First-principles data

We ran r²SCAN on a Li$_{Au}$ center (9-fold site) in Au$_{4}$Mg$_{4}$Sr$_{3}$ in Immm, No. 71 (sublattice concentration 1/12) and found that its lattice constant a is 4.361 Å, its lattice constant b is 8.315 Å, its lattice constant c is 15.38 Å, its mean distance from the doped site to its 9 nearest neighbours is 3.112 Å and its change in volume per atom is 1.245 %.

When the (110) surface of CaY8 in I4/mmm (22.6 Å film) is calculated with LDA, the work function is 2.2 eV.

We ran PBEsol on a Pt$_{Pd}^{×}$ center in MgPd$_{4}$Pt$_{4}$ in I4/mmm, No. 139 (27-atom supercell) and found that its density of states within about 0.4 eV of the Fermi level is 1.038 states/eV per atom.

When the (110) face of AgAl$_{3}$ in P4/nmm, No. 129 (4.1 Å thick film) is calculated with mBEEF, the work function is 4.6 eV.

We ran AM05 on In$_{2}$O$_{6}$SiSn in P31m, No. 157 (remark: doubtful: it includes the strain energy of another functional's geometry) and found that its energy of mixing from InSiO3 and InSnO3 in the P-31m structure is -18.02 meV/atom.

We ran PBEsol on Cs3RbF8 in Immm and found that its density of states within about 0.4 eV of the Fermi level is 0.537 states/eV per atom, its shear modulus (Hill average) is 13.81 GPa, its Young's modulus (Hill average) is 34.33 GPa, its energy of mixing from CsF2 and RbF2 in the I4/mmm structure is 2.766 meV/atom, its Poisson's ratio (Hill average) is 0.243 and its longitudinal speed of sound in a polycrystal is 3.033 km/s.

When Al$_{2}$Mg$_{3}$Pd$_{4}$ in P-3m1, No. 164 is calculated with TM, the density of states within about 0.4 eV of the Fermi level is 0.382 states/eV per atom.

When Ge$_{4}$NiPdPt$_{6}$ in Pm, No. 6 is calculated with SOGGA (remark: doubtful: it relaxed to a cell whose proportions differ from the given one's by over 8%), the computed band gap is 0.0 eV.

When Zn substituting for Ga in GaAl5As2Sb4 in P3m1 (1 in 4) is calculated with SCAN (remark: doubtful: the moment doesn't fit the electron count, so bands are partly filled on this k-mesh), the net spin moment of the cell is 0.556 μB and the largest spin moment on one atom is 0.048 μB.

We ran SevenNet-l3i5 (machine-learned potential) on AgCu$_{4}$Ni$_{3}$ in Pmm2, No. 25 and found that its energy of formation is 0.1 eV/atom.

We ran MACE-MPA-0 (machine-learned potential) on a Nb$_{W}$ center (6-fold site) in a sheet of STeW (sublattice concentration 1/12) and found that its substitution energy is -1.4 eV.

When Cr substituting for Ag in AgAlS2 in P3m1 (1 in 9) is calculated with r²SCAN, the lattice constant a is 3.514 Å, the lattice constant c is 6.842 Å, the mean distance from the doped site to its 4 nearest neighbours is 2.552 Å and the change in volume per atom is -0.319 %.